Computed values

PBE+U predicts that KBa2V2O7 (I4mm, no. 107) has a net spin moment of 0.08 μ_B/atom.